* Mn4Ce4SiGe3 in I4mm: HSE06 calculated band gap 0.00 eV
* cubic ZrMnF6, (001) biaxial strain, ε_∥ = +1%, ε_⊥ = 0: PBEsol+DMFT largest lasting moment of a d shell in the paramagnet 4.921 μB, largest instantaneous moment of a d shell 4.929 μB
* Al2Mo3Hf2Ta in C2: PBEsol formation energy -0.15 eV/atom
* Cu3PtCa2 in R-3m: PBEsol volume 16.8 Å³/atom
* ZnCdSSe in P63mc: LDA volume 22.6 Å³/atom
* PbPtPO6 in P312, at the lattice parameters of PtPbAsO6: MACE-MPA-0 (machine-learned potential) (remark: without LO-TO splitting) highest zone-center phonon 648 cm-1
* Au2TaScCa in I-4m2: HSE06 density of states within about 0.2 eV of the Fermi level 0.785 states/eV per atom
* NaLuPo2 in R-3m: vdW-DF-C09 elastic constant C13 19.26 GPa, elastic constant C33 43.92 GPa, elastic constant C44 21.27 GPa, Poisson's ratio (Hill average) 0.239, longitudinal speed of sound in a polycrystal 2.725 km/s, transverse speed of sound in a polycrystal 1.596 km/s